First-principles data

TlBiS$_{2}$ (P6$_{3}$/mmc); r²SCAN, of the electrons alone, at long wavelengths; index of refraction (n) 3.496; birefringence δ 0.038
Zn4TeCl6 (R3); r²SCAN+rVV10; theoretical density 3.43 g/cm3; formation energy with respect to competing phases 26 meV per atom; E$_{coh}$ 2.79 eV atom⁻¹
Y$_{2}$O$_{2}$Se (I4/mmm); DFT (r2SCAN); E$_{f}$ -3.4 eV atom⁻¹
CaFe2O4-type SrY$_{2}$O$_{4}$; DFT (r2SCAN); E$_{f}$ -3.6 eV atom⁻¹
K$_{2}$Ni$_{3}$Te$_{4}$ (Fmmm); r²SCAN+rVV10; lowest optical phonon frequency 63 1/cm; top of the phonon spectrum at Γ with the LO–TO correction applied 266 1/cm
Rb$_{2}$CaH$_{4}$ (I4/mmm); r²SCAN+rVV10; theoretical density 2.45 g/cm3; formation energy with respect to competing phases 7 meV per atom; E$_{coh}$ 2.34 eV atom⁻¹
Co$_{4}$BeGaSi$_{2}$ (R$\bar{3}$m); DFT (r2SCAN) (remark: the magnetic order is undecided); maximum atomic magnetic moment μ$_{max}$ 0.72 Bohr magnetons; saturation magnetization 0.26 T; magnitude of the spin polarisation of the Fermi-level density of states 44 %; ferromagnetic stabilization energy relative to the lowest competing magnetic order 0.1 meV per magnetic atom
K$_{2}$MgCl$_{4}$ (I4/mmm); DFT (r2SCAN); pressure coefficient of the mean refractive index 13.94 10⁻³ per GPa; largest stress-optical coefficient 3.91 per TPa; highest AO figure of merit for longitudinal acoustic waves 3.71 10⁻¹⁵ s³/kg; max. Brillouin FOM (n⁷p²/ρv) 120.7 10⁻⁹ m² s/kg
Ca(ClO$_{2}$)$_{2}$ (C2/m); HSE06, on the structure from r²SCAN, of the electrons alone, at long wavelengths; birefringence at the HSE06 level 0.304; refractive index n (HSE06) 1.693
Na3TaS4 (I-42m); r²SCAN+rVV10; volume per atom 28 Å³/atom
LuAgSe$_{2}$ (R$\bar{3}$m); hybrid DFT (HSE06); formation energy with respect to competing phases 31 meV per atom
CsNbB$_{2}$O$_{6}$ (Pmn2$_{1}$); DFT (r2SCAN); net spin moment 0.0 Bohr magnetons per atom
alpha-OsP$_{4}$; DFT (r2SCAN) (remark: without LO-TO splitting); ω$_{max}$(Γ) 532 1/cm
melilite-type Sr$_{2}$MgSi$_{2}$O$_{7}$; DFT (r2SCAN); theoretical density 3.68 g/cm3; formation energy with respect to competing phases -18 meV per atom; E$_{coh}$ 6.12 eV atom⁻¹
hexagonal Bi5Ti3K (P6/mmm); DFT (r2SCAN); E$_{f}$ -0.3 eV atom⁻¹
Nb$_{3}$C$_{2}$S (R3m); DFT (r2SCAN); theoretical density 7.30 g/cm3; formation energy with respect to competing phases 48 meV per atom; E$_{coh}$ 7.07 eV atom⁻¹; N(E$_{F}$) 0.29 per eV per atom